r2SCAN predicts that Sc6Se5 [C2/m, monoclinic] has a computed E_gap of 0.00 eV.

r2SCAN gives Ca2ZnGe2 [C2/m] a V/N of 22.1 Å3/atom.

r2SCAN predicts that Hg2ZnTe3 [Cc, monoclinic] has an incompressibility of 43 GPa.

rev-vdW-DF2 predicts that Pt11ZrS24 [R-3] has a net magnetization of 0.00 μ_B/atom.

In the lab, P4S5 (P21/m) shows a density of 2.26 g/cm³ (β, single crystal, X-ray density, X-ray diffraction). r2SCAN+rVV10 predicts that P4S5 [P21/m, monoclinic] has a ρ of 2.28 g/cm³, a signed distance to the hull of all other phases (positive above) of 17 meV atom⁻¹ and an energy of cohesion of 3.47 eV atom⁻¹.

r2SCAN gives the (10-12) surface of Pd3Au2Bi [P-3m1] a γ_surf of 0.93 J/m^2.

DD-r2SCANH with spin-orbit coupling predicts that Mg2CdZn2Se5 [I-4m2, tetragonal] has an excess of the smallest direct bandgap over the fundamental bandgap at the DD-r2SCANH level of 0.00 eV.

r2SCAN gives the (032) surface of AgCuZnSiTe4 [Pc] (remark: may be polar) a γ_surf of 0.30 J/m^2.

r2SCAN gives YZrN2 [R-3m, rhombohedral] a V/N of 13.1 Å3/atom.

r2SCAN predicts that PrMn2Ge2(112) [I4/mmm, tetragonal] has a γ_surf of 1.25 J/m^2.

r2SCAN predicts that PdAl3 [P21/m, monoclinic] has a formation enthalpy of -0.46 eV atom⁻¹.

HSE06 gives pyrochlore Lu2Pt2O7 a computed E_gap of 3.36 eV.